Calculated properties

formula, system, method, remark, ⁷¹Ga NMR quadrupolar coupling parameter C_Q [MHz]
amorphous InGaZnO4, "Ga atom (bonded to 4 O; 3.05 Å from the defect) at an O vacancy (charge 0; the missing O was bonded to 1 In, 1 Ga and 1 Zn; nearest metals Zn at 1.7 Å, Ga at 1.7 Å, In at 2.5 Å, Ga at 2.6 Å and In at 2.9 Å)", HSE06 on r²SCAN geometries, such values missed their lab check; a learned potential made the glass; includes a lasting rearrangement of the glass, 24.9